First-principles data

[DD-r²SCAN] tetragonal rutile O2Sn, pair made of a gallium-for-tin substitution and an indium-for-tin substitution, ground-state configuration in each charge state (remark: the supercell may bias an open shell's anisotropy; not checked against measurements): dE_f/dε_∥ ((001) biaxial strain, tension positive, charge state -1, EF = E_VBM) = -44 meV/%, dE_f/dε (uniaxial stress ∥ [100], tensile ε > 0, q = -1, EF = E_VBM) = -9 meV/%
[r²SCAN molecular dynamics] (111) face of germanium with one chlorine atom bonded to each outermost atom, recoil ejection of GeCl from the surface, 5.81 eV center-of-mass recoil of GeCl along the outward normal, with its Ge atom 2.16 Å below the highest atom and 3 Ge-Ge bonds to the substrate, cell area 1.25 nm², T = 0 K, one trajectory: normal component of the GeCl kinetic energy after 181.24 fs = 0.97 eV, normal component of the GeCl kinetic energy after 221.42 fs = 0.77 eV, normal component of the GeCl kinetic energy after 261.61 fs = 0.64 eV
[r²SCAN on HSE06 geometries] AlN, zirconium-for-aluminum substitution, charge -1, spin 1, about C3v symmetry, nucleus: N with 3 Al at 1.83 to 1.86 Å and 1 Zr at 2.14 Å, 2.14 Å from the atom with the most spin, mean of 3 alike: e²Qq/h (¹⁴N) = -0.75 MHz, net unpaired spin inside the atomic Voronoi polyhedron = 0.080 electrons
[r²SCAN+rVV10] a single Ga adatom on W(110): d(ad–W), shortest, most stable site = 2.54 angstrom, adsorption height at the most stable site, measured from the clean surface's topmost atom = 1.91 angstrom, Bader charge at the most stable site = -0.12 e, absolute value of the Hirshfeld-projected spin moment on the adatom, most stable site = 0.00 μ_B
[RPBE//rev-vdW-DF2] Co(CH2CHCH2)(CO)3* → Co(CO)3* + CH2CHCH2* on Si-terminated CoSi2(111) with 16.1 preadsorbed Si atoms/nm², A = 1.49 nm² (remark: it binds differently on the clean surface; the clean surface's value is doubtful): ΔETS relative to the clean surface (gas-phase reference for both) = 0.02 eV
[HISS] Cl on O's site in amorphous In-Ga-Zn oxide (In:Ga:Zn = 3:2:1), at an O site originally bonded to Ga at 1.88 Å, Ga at 1.89 Å, In at 2.25 Å, In at 2.29 Å (remark: a learned potential made the glass; not checked against measurements; one site in one model; includes a lasting rearrangement of the glass): Fermi level, counted upwards from the conduction band minimum, at which the ion takes two electrons and parts into a neutral O vacancy and a distant ion (charge +1) = 0.46 eV
[detailed balance with unit sticking on optB88-vdW//rev-vdW-DF2] Al/Ir-terminated IrAl(110) with adsorbed Al(C2H5)2Cl (remark: the same calculation in rev-vdW-DF2 missed its lab check on binding energies): log10(k_des/s⁻¹) at 200 °C = -2.7, log10(k_des/s⁻¹) at 300 °C = 1.0
[harmonic transition-state theory on optB88-vdW//rev-vdW-DF2] Ta(N(CH3)2)5(NH3)* → Ta(N(CH3)2)5* + NH3* on N-terminated ε-TaN(10-11) (remark: the same calculation in rev-vdW-DF2 missed its lab check on barriers): 200 °C forward rate constant, log10(k/s⁻¹) = 8.3, 300 °C forward rate constant, log10(k/s⁻¹) = 8.8, 400 °C forward rate constant, log10(k/s⁻¹) = 9.1
[HSE06-D3(BJ)//r²SCAN+rVV10 with a ωB97M-V cluster correction] OH- and H-passivated Si(100)-2×1 with one of each per dimer, lined up on opposite sides of the dimer row, reaction O-H* + Zr(NMe2)4 → O-Zr(NMe2)3* + HNMe2 (first ligand exchange), simulation cell of area 1.18 nm² (remark: r2SCAN+rVV10 missed its lab check on barriers; no saddle was found; other bonds change too; the barrier from the intact adsorbed state is unknown): overall ΔE‡ including the desorption step (greatest rise from any state to any that follows it) = 1.24 eV
[rev-vdW-DF2] pristine Rh(111), ordered monolayer of the carboxylic acid C13H23F3O2 (R-COOH → RCOO* + ½ H2, R = 12,12,12-trifluorododecyl), 1-molecule cell, 4.02 molecules/nm² (remark: this kind of calculation missed its lab check; such changes were mostly too negative): work function shift ΔΦ on coating = -0.21 eV
[optB88-vdW//rev-vdW-DF2] surface dissociation step CH3CHCH2* + * → CH2CHCH2* + H* on N/Ti-terminated TiN(100) (remark: not checked against measurements): reaction energy for separately adsorbed reactants and products = 0.33 eV
[r²SCAN with semicore states] amorphous gallium zinc oxide with an atomic Ga:Zn ratio of 2:1, Zn atom (bonded to 4 O at 1.95 to 2.09 Å), pristine structure from quench run 7 (remark: such values missed their lab check; a learned potential made the glass): QCC C_Q for Zn-67 = 35.2 MHz
[r²SCAN with HSE06 band edges] ordered Ga0.875Al0.125As (space group F-43m, cubic), carbon-for-gallium substitution, atomically ordered alloy, substitution at the 4a Wyckoff site, 4 neighbouring As atoms, average site–As distance 2.46 Å (remark: spin-orbit coupling matters here, and is left out; this method missed its lab check): transition level ε(+1/0) measured from the VBM = 0.98 eV, donor ionization energy (+1/0) = 0.50 eV, acceptor ionization energy (0/-1) = 1.27 eV, transition level ε(0/-1) measured down from the CBM = 0.22 eV
[binary-encounter-Bethe (BEB) theory on G0W0 levels//ωB97X-D3(BJ)] gaseous CrMe2, name: dimethylchromium (remark: not checked against measurements): electron-impact ionization rate constant (Maxwellian EEDF, Te = 2 eV) = 5.4e-16 m³/s, electron-impact ionization rate constant (Maxwellian EEDF, Te = 3 eV) = 3.6e-15 m³/s, electron-impact ionization rate constant (Maxwellian EEDF, Te = 5 eV) = 2e-14 m³/s, electron-impact ionization rate constant (Maxwellian EEDF, Te = 10 eV) = 9.2e-14 m³/s
[r2SCAN] hexagonal ZnO (P63mc) with V substituting for 6.25% of the Zn atoms (2.6×10²¹ cm⁻³), regular array of uncharged dopant atoms, r2SCAN-optimized cell of the undoped host, site point group 3m (remark: not checked against measurements): average V nearest-neighbor distance = 1.919 angstrom, shortest V nearest-neighbor distance = 1.917 angstrom, largest distance from V to a nearest neighbor = 1.920 angstrom, distance of V from the ideal lattice position = 0.04 angstrom, supercell magnetic moment per dopant atom = 2.06 μ_B, average bond length of the replaced host atom before doping = 1.973 angstrom
[r²SCAN+rVV10//rev-vdW-DF2] reaction Ni(CH2CHCH2)(Cp)* → Ni(Cp)* + CH2CHCH2* on Al/Ni-terminated NiAl(110) precovered with 10.7 H per nm², A = 0.94 nm² (remark: the same calculation in rev-vdW-DF2 missed its lab check on clean surfaces' barriers; DFT didn't follow the whole path): Ea from the adsorbed reactant = 0.86 eV, Ea,app (from the gas-phase reactant) = 0.25 eV
[r²SCAN ΔSCF on r²SCAN+rVV10 geometries] α-cristobalite SiO2 (101) with silanol number αOH = 4.9 nm⁻² (single silanols), O atom (in Cl2H2O2V; bonded to H and V; accepting an H bond from O; one of 2 alike) of the adsorbed product of the step O-VOCl2* + H2O → O-VCl2(OH)2* (earlier: VOCl3 binds at O-H and loses Cl as HCl), adsorption density 0.61 nm⁻² (remark: its lab check passed, but had no case like this; the product may have lower forms): O 1s binding energy (referenced to the vacuum level of the adsorbate-free surface, calibrated to one measured line) = 537.47 eV, O 1s binding energy shift relative to the substrate peak = -0.51 eV, initial-state contribution to the O 1s core-level shift relative to the substrate peak = 0.41 eV, screening component of the substrate-referenced oxygen 1s binding-energy shift = -0.92 eV
[r2SCAN] As• defect bonded to one each of Al, Ga and In near the Al2O3/In0.5Ga0.5As(001) (As-terminated) interface, 1.0 Å into the In0.5Ga0.5As from interface 2, the lower As-terminated (001) face of In0.5Ga0.5As against Al2O3, total charge 0, reaction: As-H + NH3 → As-NH2 + H2 (remark: one path at one site in one model; not checked against measurements): E_rel of the initial state (ref. charge-neutral passivated site alone and free NH3) = 0.11 eV, transition state (TS) energy with the non-interacting neutral passivated defect and NH3 gas molecule as the reference = 2.40 eV, final-state energy minus the summed energies of the separate neutral passivated site and gas-phase NH3 molecule = 1.49 eV
[LAK on r²SCAN geometries] a-InGaZnO4 obtained at a quenching rate of 3 K ps⁻¹, O atom (bonded to 1 Ga and 3 Zn; 3.26 Å from the defect) at an O vacancy with one H 3.6 Å away (charge -1; as H on metal; the missing O was bonded to 2 In and 1 Zn; the metals nearest to the vacant site are Zn at 1.4 Å, Ga at 1.5 Å, In at 2.4 Å, Zn at 2.9 Å and Zn at 3.5 Å) (remark: such values missed their lab check; a learned potential made the glass; metals trap two of the electrons, and in HSE06 such forms are almost never as stable as charge +1; the sign means little, as η is near 1): ¹⁷O quadrupole coupling constant (C_Q) = -2.30 MHz
[HSE06 on r²SCAN geometries] amorphous In-Ga oxide (In:Ga = 2:1), O atom (bonded to 2 In and 1 Ga; 2.74 Å from the defect) at an O vacancy holding two H (charge 0; as two H on metals; the missing O was bonded to 2 In and 2 Ga; nearest metals In at 1.9 Å, Ga at 2.1 Å, In at 2.1 Å, Ga at 2.9 Å and Ga at 3.4 Å) (remark: such values missed their lab check; a learned potential made the glass; includes a lasting rearrangement of the glass): ¹⁷O quadrupole coupling constant (C_Q) = 3.09 MHz
[transition-state theory on RPBE with r²SCAN+rVV10's prefactor] single Au atom adsorbed at a close-packed step of Pt(100) (remark: the same calculation in r2SCAN+rVV10 missed its lab check on barriers): step-down hop rate per path at 25 °C = 62000 s⁻¹, step-down hop rate per path at 100 °C = 2e+06 s⁻¹, step-down hop rate per path at 250 °C = 1e+08 s⁻¹, step-down hop rate per path at 400 °C = 9.4e+08 s⁻¹
[r²SCAN+rVV10] Pca2₁ Hf0.5Zr0.5O2 with 3.12% Be on cation sites, compensated by vacancies on 1.56% of O sites, +2% biaxially strained (001) film, disorder represented by a single Zr16Hf15BeO63 SQS, concerted polarization flip, polar and spacer layers exchanging roles (remark: not checked against measurements; the path passes a structure below both polar states): ΔEsw (switching barrier) = 24.9 meV per formula unit
[r²SCAN with semicore states] amorphous gallium zinc oxide with an atomic Ga:Zn ratio of 1:1, O atom (bonded to 2 Ga and 1 Zn at 1.83 to 2.05 Å) (the higher in coupling of 2 such), pristine structure from quench run 5 (remark: such values missed their lab check; a learned potential made the glass): ¹⁷O quadrupole coupling constant (C_Q) = 6.45 MHz
[PBEsol] Cu (space group Fm-3m, cubic), randomly placed Zr atoms on Cu sites, N_defects/N_sites = 2.9/100: typical nearest-neighbour Zr–Zr separation = 3.99 angstrom, typical separation of Zr from its nearest Cu neighbour = 2.60 angstrom, typical nearest-neighbour Cu–Cu separation = 2.48 angstrom